1. As2Se2S [R-3m], conduction-band electrons: HSE06 + spin-orbit coupling Seebeck coefficient at 600 K (doping 1e+18 per cm³) -446 μV/K, Seebeck coefficient at 600 K (doping 1e+19 per cm³) -267 μV/K, Seebeck coefficient at 600 K (doping 1e+20 per cm³) -146 μV/K, Seebeck coefficient at 600 K (doping 1e+21 per cm³) -76 μV/K
2. Bi2Hg3S2Cl8 [C2/m], electrons: HSE06 + spin-orbit coupling Seebeck coefficient at 600 K (doping 1e+18 per cm³) -689 μV/K, Seebeck coefficient at 600 K (doping 1e+19 per cm³) -490 μV/K, Seebeck coefficient at 600 K (doping 1e+20 per cm³) -292 μV/K, Seebeck coefficient at 600 K (doping 1e+21 per cm³) -92 μV/K
3. Sr3Al2Ge4 [C2/m], electrons: r²SCAN + spin-orbit coupling (remark: The undoped crystal's own electrons and holes change the coefficient by 10 μV/K or more up to 10¹⁹ per cm³ at 300 K, up to 10²⁰ at 600 K and up to 10²⁰ at 900 K, and the second set's often at heavier doping and lower temperature too. Those values, of which some even have their sign reversed, hang on the overlap, and on giving electrons and holes the same relaxation time. r2SCAN can close a real gap. HSE06 gives these bands no gap) Seebeck coefficient at 600 K (doping 1e+18 per cm³) -7 μV/K, Seebeck coefficient at 600 K (doping 1e+19 per cm³) -20 μV/K, Seebeck coefficient at 600 K (doping 1e+20 per cm³) -89 μV/K, Seebeck coefficient at 600 K (doping 1e+21 per cm³) -82 μV/K
4. rubidium tetrachlorogallate [Pnma], free holes: r²SCAN + spin-orbit coupling (remark: The holes are so heavy that they may hop rather than move in bands, which the calculation assumes) Seebeck coefficient at 600 K (doping 1e+18 per cm³) 789 μV/K, Seebeck coefficient at 600 K (doping 1e+19 per cm³) 591 μV/K, Seebeck coefficient at 600 K (doping 1e+20 per cm³) 393 μV/K, Seebeck coefficient at 600 K (doping 1e+21 per cm³) 196 μV/K
5. HfZr2Ni4Sb4 [I-42m], holes: r²SCAN + spin-orbit coupling (remark: The undoped crystal's own electrons and holes change the coefficient by 10 μV/K or more up to 10¹⁸ per cm³ at 600 K and up to 10¹⁹ at 900 K, and the second set's often at heavier doping and lower temperature too. Those values, of which some even have their sign reversed, hang on the gap, and on giving electrons and holes the same relaxation time. HSE06 gives these bands a gap of 0.82 eV) Seebeck coefficient at 600 K (doping 1e+18 per cm³) 663 μV/K, Seebeck coefficient at 600 K (doping 1e+19 per cm³) 530 μV/K, Seebeck coefficient at 600 K (doping 1e+20 per cm³) 335 μV/K, Seebeck coefficient at 600 K (doping 1e+21 per cm³) 156 μV/K
6. antifluorite rubidium telluride, conduction-band electrons: r²SCAN + spin-orbit coupling Seebeck coefficient at 600 K (doping 1e+18 per cm³) -436 μV/K, Seebeck coefficient at 600 K (doping 1e+19 per cm³) -243 μV/K, Seebeck coefficient at 600 K (doping 1e+20 per cm³) -87 μV/K
7. Ba2PdF6 [Cmce], holes: r²SCAN + spin-orbit coupling (remark: The holes are so heavy that they may hop rather than move in bands, which the calculation assumes) Seebeck coefficient at 600 K (doping 1e+18 per cm³) 812 μV/K, Seebeck coefficient at 600 K (doping 1e+19 per cm³) 613 μV/K, Seebeck coefficient at 600 K (doping 1e+20 per cm³) 414 μV/K, Seebeck coefficient at 600 K (doping 1e+21 per cm³) 210 μV/K
8. MgPtF6 [R-3], conduction-band electrons: r²SCAN + spin-orbit coupling (remark: The electrons are so heavy that they may hop rather than move in bands, which the calculation assumes) Seebeck coefficient at 600 K (doping 1e+18 per cm³) -838 μV/K, Seebeck coefficient at 600 K (doping 1e+19 per cm³) -640 μV/K, Seebeck coefficient at 600 K (doping 1e+20 per cm³) -441 μV/K, Seebeck coefficient at 600 K (doping 1e+21 per cm³) -243 μV/K